At the RPBE//rev-vdW-DF2 level, the elementary reaction Si3H8* → SiH3SiHSiH3* + H* on the Si-terminated (111) surface of C54-phase TiSi2 at a preadsorbed I coverage of 5.9 nm⁻² (1.36 nm² cell) (remark: the layer has a lower arrangement that the search missed) shows an ETS relative to the gas-phase reactant of 2.24 eV.
According to RPBE//rev-vdW-DF2, H elimination from adsorbed SiHCl3 to adsorbed SiCl3 on Si-terminated CoSi2(111) carrying 3.4 EtCp/nm² (1.49 nm² cell) (remark: the layer has a lower arrangement that the search missed; the barrier may be too high, as the path starts above the reactants' lowest state; the layer rearranges into a higher form than its reference, and a lower one may exist; the barrier may be too low, as DFT didn't follow the whole path) has an ETS relative to the gas-phase reactant of 3.28 eV.
According to optB88-vdW//rev-vdW-DF2, the reaction Ru(CH3)Cp(CO)2* → Ru(cyclo[CCHCHCHCH])(CH3)(CO)2* + H* on Ru(0001) precovered with 10.1 O per nm² (1.59 nm² cell) (remark: the same calculation in rev-vdW-DF2 missed its lab check on clean surfaces' barriers; any barrier to entering the layer is left out) has an ETS relative to the gas-phase reactant of 0.00 eV.
According to RPBE//rev-vdW-DF2, the reaction N2H4* → NH2NH* + H* on Ir(111) precovered with 7.8 Cl per nm² (1.03 nm² cell) (remark: the barrier may be too high, as the path starts above the reactants' lowest state; the layer rearranges into a higher form than its reference, and a lower one may exist; the search may have missed a lower arrangement of the layer; any barrier to entering the layer is left out) has an ETS relative to the gas-phase reactant of 0.81 eV.
At the optB88-vdW//rev-vdW-DF2 level, CH3CH2OH* → CH3CH2O* + H* on Cp-precovered Rh(111) (1.9 Cp/nm²) (1.57 nm² cell) (remark: the same calculation in rev-vdW-DF2 missed its lab check on clean surfaces' barriers; any barrier to entering the layer is left out) shows an ETS relative to the gas-phase reactant of -0.05 eV.
At the rev-vdW-DF2 level, chd* → cyclo[CH2CHCHCHCHCH]* + H* on Mo(110) at a PF3 precoverage of 3.6 nm⁻² (1.12 nm² cell, chd: 1,3-cyclohexadiene) (remark: this method missed its lab check on clean surfaces' barriers; any barrier to entering the layer is left out) shows an ETS relative to the gas-phase reactant of -2.49 eV.
At the optB88-vdW//rev-vdW-DF2 level, the SiH3CH3* → SiH2CH3* + H* step on Si-terminated Mo3Si(110) at a PF3 precoverage of 3.7 nm⁻² (1.35 nm² cell) (remark: the same calculation in rev-vdW-DF2 missed its lab check on clean surfaces' barriers; the saddle has no imaginary mode on a rigid slab; the layer rearranges into a higher form than its reference, and a lower one may exist) shows an ETS relative to the gas-phase reactant of -0.72 eV and a coverage-induced shift of the transition-state energy from its clean-surface value, both relative to the gas phase of 0.20 eV.
According to RPBE//rev-vdW-DF2, the reaction Ti(CH3)Cl3* → Ti(CH2)Cl3* + H* on Al-terminated γ-TiAl(110) precovered with 3.7 CH3CH(CH2)CH3 per nm² (1.37 nm² cell) (remark: the barrier may be too high, as the path starts above the reactants' lowest state; the surface itself rearranges; the layer rearranges into a higher form than its reference, and a lower one may exist; may include a further rebuilding of the surface; any barrier to entering the layer is left out) has an ETS relative to the gas-phase reactant of 2.53 eV.
At the RPBE//rev-vdW-DF2 level, the reaction Al(N(CH3)2)2(Cp)* → Al(N(CH3)2)2* + (Cp)* on Al/Cu-terminated η2-CuAl(001) (axes b < c < a) (remark: the barrier may be too low, as DFT didn't follow the whole path) shows an ETS relative to the gas-phase reactant of -0.54 eV.
According to RPBE//rev-vdW-DF2, the reaction AlH3(N(CH3)3)* → AlH3* + N(CH3)3* on Al-terminated RuAl(100) precovered with 13.0 F per nm² (1.07 nm² cell) (remark: the surface itself rearranges; the layer rearranges into a higher form than its reference, and a lower one may exist; only an estimate, as no saddle converged) has an ETS relative to the gas-phase reactant of 0.58 eV and a coverage-induced shift of the transition-state energy from its clean-surface value, both relative to the gas phase of 1.25 eV.
According to optB88-vdW//rev-vdW-DF2, the dissociation of adsorbed SiH2Cl2 into adsorbed SiH2Cl and Cl on the F-covered, Si-terminated TaSi2(10-12) surface (15.7 F nm⁻²) (1.53 nm² cell) (remark: the same calculation in rev-vdW-DF2 missed its lab check on clean surfaces' barriers; the layer has a lower arrangement that the search missed; the surface itself rearranges; counts from the reactant's rearranged layer; the top may be too high, as its layer is in a higher form than the reactant's; the search may have missed a lower arrangement of the layer; may include a further rebuilding of the surface) has an ETS relative to the gas-phase reactant of 2.63 eV.
At the RPBE//rev-vdW-DF2 level, the dissociation of adsorbed HI into adsorbed H and I on the Si-terminated NbSi2(10-12) surface precovered with 7.8 F per nm² (1.53 nm² cell) (remark: the layer has a lower arrangement that the search missed; the barrier may be too high, as the path starts above the reactants' lowest state; the surface itself rearranges; counts from the reactant's rearranged layer; the top may be too high, as its layer is in a higher form than the reactant's; any barrier to entering the layer is left out) shows an ETS relative to the gas-phase reactant of 0.95 eV.
According to optB88-vdW//rev-vdW-DF2, the reaction AlI3* → AlI2* + I* on Al-terminated θ-CuAl2(001) precovered with 15.7 Al per nm² (1.46 nm² cell) (remark: the same calculation in rev-vdW-DF2 missed its lab check on clean surfaces' barriers) has an ETS relative to the gas-phase reactant of -1.86 eV.
According to r2SCAN+rVV10//rev-vdW-DF2, Al(acac)(CH3)2* → Al(CH3)2* + acac* on Pt(111) (acac: acetylacetonate) (remark: the same calculation in rev-vdW-DF2 missed its lab check; a reactant or product has no intact minimum; further bonds break past the saddle) has an ETS relative to the gas-phase reactant of -1.57 eV.
At the r2SCAN+rVV10//rev-vdW-DF2 level, the reaction NiCp(NO)* → Ni(cyclo[CCHCHCHCH])(NO)* + H* on Al/Ni-terminated NiAl(110) precovered with 4.3 C2H5 per nm² (0.94 nm² cell) (remark: the same calculation in rev-vdW-DF2 missed its lab check on clean surfaces' barriers; the barrier may be too high, as the path starts above the reactants' lowest state; the layer rearranges into a higher form than its reference, and a lower one may exist) shows an ETS relative to the gas-phase reactant of -0.64 eV and a coverage-induced shift of the transition-state energy from its clean-surface value, both relative to the gas phase of 0.34 eV.
At the r2SCAN+rVV10//rev-vdW-DF2 level, the bond scission step Al(CH3)2Cl* → Al(CH3)2* + Cl* on the Al/Sc-terminated (111) facet of Al3Sc decorated with Al adatoms at 16.4 nm⁻² (1.16 nm² cell) (remark: the same calculation in rev-vdW-DF2 missed its lab check on clean surfaces' barriers; the surface itself rearranges) shows an ETS relative to the gas-phase reactant of -0.94 eV.
According to optB88-vdW//rev-vdW-DF2, the reaction HCN* → CH* + N* on Si-terminated tetragonal WSi2(112) precovered with 12.1 N per nm² (1.24 nm² cell) (remark: the same calculation in rev-vdW-DF2 missed its lab check on clean surfaces' barriers; the layer has a lower arrangement that the search missed; the barrier may be too high, as the path starts above the reactants' lowest state; the saddle has no imaginary mode on a rigid slab; the surface itself rearranges; counts from the reactant's rearranged layer; the top may be too high, as its layer is in a higher form than the reactant's; may include a further rebuilding of the surface; a lower path, on which other bonds change too, may exist; the barrier may be too low, as DFT didn't follow the whole path; any barrier to entering the layer is left out) has an ETS relative to the gas-phase reactant of -0.34 eV.
At the rev-vdW-DF2 level, the splitting of surface-bound H2O into surface-bound OH and H on the Al/Rh-terminated (110) face of RhAl already carrying 3.0 AlCl adsorbates per square nanometer (1.01 nm² cell) (remark: this method missed its lab check on clean surfaces' barriers; the search may have missed a lower arrangement of the layer; any barrier to entering the layer is left out) shows an ETS relative to the gas-phase reactant of -0.02 eV.
According to r2SCAN+rVV10//rev-vdW-DF2, the reaction SiH3N(CH3)2* → N(CH3)2* + SiH3* on Si-terminated MnP-type RhSi(011) (axes b < a < c) precovered with 3.8 CH2CHCH2 per nm² (1.58 nm² cell) (remark: the same calculation in rev-vdW-DF2 missed its lab check on clean surfaces' barriers; the layer has a lower arrangement that the search missed; the layer rearranges into a higher form than its reference, and a lower one may exist; any barrier to entering the layer is left out; only an estimate, as no saddle converged) has an ETS relative to the gas-phase reactant of -0.72 eV.
According to rev-vdW-DF2, dissociation of Zn(Me-amd)(C2H5)* into Zn(Me-amd)* and C2H5* on Co(0001) (Me-amd: N,N'-dimethylacetamidinate) (remark: this method missed its lab check; an earlier saddle may be higher; a reactant or product has no intact minimum) has an ETS relative to the gas-phase reactant of -1.38 eV.
At the optB88-vdW//rev-vdW-DF2 level, the reaction SiCl3OC(CH3)(CHC(CH3)(O))* → acac* + SiCl3* on Sc/Si-terminated ScSi(010) (axes c < a < b) (acac: acetylacetonate) (remark: the same calculation in rev-vdW-DF2 missed its lab check; the path may rise further; it probably has a faster way to split; only an estimate, as no saddle converged) shows an ETS relative to the gas-phase reactant of -3.56 eV.
At the r2SCAN+rVV10//rev-vdW-DF2 level, the reaction NiCp(NO)* → Ni(Cp)* + NO* on Si-terminated NiSi2(111) precovered with 5.2 I per nm² (1.15 nm² cell) (remark: the same calculation in rev-vdW-DF2 missed its lab check on clean surfaces' barriers) shows an ETS relative to the gas-phase reactant of -0.48 eV.